Simulation summary

gas-phase dissociative ionization e⁻ + BMe(OMe)2 → B(OMe)2 + CH3⁺ + 2 e⁻ / B2GP-PLYP-D3(BJ)//ωB97X-D3(BJ) (remark: not checked against measurements) / thermochemical threshold at 0 K: 14.18 eV
gas-phase dissociative ionization e⁻ + V(NMe2)3 → V(NMe2)2 + NMe2⁺ + 2 e⁻ / ωB97M-V//ωB97X-D3(BJ) (remark: not checked against measurements; a ground state's spin is unsure; the ion is taken intact, though it has a lower isomer) / thermochemical threshold at 0 K: 11.86 eV
gas-phase dissociative ionization e⁻ + SnHEt → SnH⁺ + C2H5 + 2 e⁻ / B2GP-PLYP-D3(BJ)//ωB97X-D3(BJ) (remark: not checked against measurements) / thermochemical threshold at 0 K: 9.36 eV
gas-phase dissociative electron attachment e⁻ + SiCpCl2 → SiCl2⁻ + Cp / PBE0-D3(BJ)//ωB97X-D3(BJ) (remark: not checked against measurements) / thermochemical threshold at 0 K: 0.11 eV
gas-phase dissociative ionization e⁻ + InMe2(NH3) → InMe2 + NH3⁺ + 2 e⁻ / CCSD(T)//ωB97X-D3(BJ) (remark: not checked against measurements) / thermochemical threshold at 0 K: 10.65 eV
gas-phase dissociative ionization e⁻ + GeMe3I → GeMe3 + I⁺ + 2 e⁻ / PBE0-D3(BJ)//ωB97X-D3(BJ) (remark: not checked against measurements) / thermochemical threshold at 0 K: 13.56 eV
Re–Br bond cleavage on electron attachment to gas-phase ReBr giving Br⁻ and neutral Re / ωB97M-V//ωB97X-D3(BJ) (remark: not checked against measurements; a ground state's spin is unsure) / thermochemical threshold at 0 K: -0.91 eV
electron-impact ion-pair formation from gas-phase AlCl(OH) yielding AlCl⁺ and OH⁻ / PBE0-D3(BJ)//ωB97X-D3(BJ) (remark: not checked against measurements) / thermochemical threshold at 0 K: 10.95 eV
the gas-phase dissociative ionization e⁻ + TiCl2(OH)2 → TiCl2(OH) + OH⁺ + 2 e⁻ / CCSD(T)//ωB97X-D3(BJ) (remark: not checked against measurements; some of this molecule's thresholds have a large triples correction) / thermochemical threshold at 0 K: 17.44 eV
electron-impact ion-pair formation from gas-phase SnFI$_{2}$ giving rearranged SnI$_{2}$⁺ and F⁻ / B2GP-PLYP-D3(BJ)//ωB97X-D3(BJ) (remark: not checked against measurements) / thermochemical threshold at 0 K: 8.36 eV
gas-phase ion-pair formation e⁻ + IrCp(chd) → Ir(chd)⁺ + Cp⁻ + e⁻, chd: 1,3-cyclohexadiene / r²SCAN-D4//ωB97X-D3(BJ) (remark: not checked against measurements) / thermochemical threshold at 0 K: 9.69 eV
the gas-phase dissociative ionization e⁻ + AsOI2 → AsI2 + O⁺ + 2 e⁻ / r²SCAN-D4//ωB97X-D3(BJ) (remark: not checked against measurements) / thermochemical threshold at 0 K: 17.35 eV